Computed values

r2SCAN with a full core hole gives an O atom (of a hydroxyl; neighbours Ga at 1.87 Å (which has 4 O), In at 2.26 Å (6 O); H at 0.983 Å; 0.98 Å from the defect) at interstitial H (charge +1; as a hydroxyl; nearest metals Ga at 2.4 Å, Ga at 2.6 Å, In at 2.7 Å, In at 2.8 Å and Ga at 2.9 Å) in a-InGaZnO4 obtained at a quenching rate of 270 K ps⁻¹ (spectral broadening 1 eV, measured ZnO peak used as the energy calibration standard) (remark: such values missed their lab check; a learned potential made the glass) an onset of the O K-edge absorption (where the cross-section reaches 0.25 Mb) of 533.68 eV, a centroid of the O K-edge absorption (over 528 to 548 eV) of 539.45 eV, a peak energy of the O K-edge absorption (1st of 2 peaks) of 535.1 eV and a peak energy of the O K-edge absorption (2nd of 2 peaks) of 538.0 eV.